With RPBE, we obtain for a pseudomorphic Co film on the bare W-terminated WC(0001) surface (remark: the same calculation in r2SCAN+rVV10 missed its lab check on wetting) an energy per atom to add monolayer 1 from the unstrained bulk metal (negative if it wets) of -0.01 eV, an energy per atom to add monolayer 2 from the unstrained bulk metal of 0.30 eV, an energy per atom to add monolayer 3 from the unstrained bulk metal of 0.35 eV, a change in surface energy from the first monolayer, against the bulk metal of -0.02 J/m² and a binding energy per atom of the first monolayer against free atoms (positive if bound) of 4.36 eV.
With GGA-PBEsol, we obtain for the band of the twist of SiH2 bonded to two O (one mode per cell) at the reacting site after the step O-SiH3* + H2O → O-SiH2(OH)* + H2 (earlier: SiH3(NiPr2) binds at O-H and loses NiPr2 as HNiPr2) on alpha-cristobalite SiO<sub>2</sub> (101) surface carrying 4.9 × 10¹⁴ single silanols/cm² (cell area 1.6 nm²) (remark: not checked against measurements; the product may have lower forms) an infrared intensity (per cell, field normal to the surface) of 13 km/mol.